DFT results

According to DFT-HSE06, substitutional Y on the Hf site in hafnium oxide HfO2 (space group Pca2_1) (charge 0, spin 1/2, about C1 symmetry, nucleus: O with 3 Hf at 2.13 to 2.25 Å and 1 O at 2.34 Å, with the most spin) (remark: a lower, rearranged state exists; the defect's images may have set the spin's place; the electron may be partly the host's own) has a net p spin on the atom (in its PAW sphere) of 0.488 electrons.
At the DFT-HSE06 level, substitutional Al on the Zr site adjacent to substitutional C on the O site in baddeleyite (ZrO2) (charge 0, spin 1/2, on the O site with 3 Zr at a mean 2.09 Å, about C1 symmetry, nucleus: O with 1 C at 1.45 Å and 3 Zr at 2.15 to 2.29 Å, 1.45 Å from the atom with the most spin) (remark: this charge is never the stable one) shows a net p spin on the atom (in its PAW sphere) of 0.051 electrons.